monolayer NbOClBr (NbOI2 type, ordered Cl/Br bridges, metals paired across the chlorine bridges), with no polar displacement, on its own relaxed lattice by PBEsol (remark: not checked against measurements) => energy relative to the polar phase 12.14 meV per 8-atom cell